4H-SiC, Hg substitutional on Si, on the hexagonal site of Si, net spin 1 μB at charge -1 and 0 μB at charge -2 by r2SCAN (remark: from an extrapolated curve; such barriers missed their lab check, and real ones can be far lower) → classical hole capture barrier at charge -2 from the configuration coordinate diagram 1.65 eV
m-HfO2, P substitutional on O, on the O site with 3 Hf neighbours at a mean 2.08 Å, net spin 1 μB at charge +2 and 0 μB at charge +1, in a metastable form at charge +1 by r2SCAN (remark: it has rearranged away from the named sites; one charge is never the lowest (negative U); the host also self-traps holes; such barriers missed their lab check, and real ones can be far lower) → classical hole capture barrier at charge +1 from the configuration coordinate diagram 0.32 eV, Marcus barrier for hole capture in charge state +1 0.28 eV
monoclinic Ga2O3, W substitutional on Ga, on the Ga site with 6 O neighbours at a mean 2.00 Å, net spin 1 μB at charge +2 and 2 μB at charge +1 by r2SCAN (remark: the host also self-traps holes; such barriers missed their lab check, and real ones can be far lower) → classical hole capture barrier at charge +1 from the configuration coordinate diagram 0.49 eV
diamond cubic Si (Fd-3m, No. 227), interstitial Re, net spin 1 μB at charge 0 and 2 μB at charge -1 by r2SCAN (remark: the spin is unsure; such barriers missed their lab check, and real ones can be far lower) → ΔEb for electron capture, q = 0 (classical, from potential energy curves along the configuration coordinate) 0.00 eV, Marcus barrier height for electron trapping at the defect with charge 0 0.00 eV